Q: What does HSE give for Pb3S2Se(11-20) surface in No. 164 (8.4 Å thick)?
A: The calculated band gap is 1.84 eV.

Q: What does GGA-PBE give for Sc4YN5(110) surface in No. 87 (5.1 Å thick)?
A: The calculated band gap is 1.14 eV.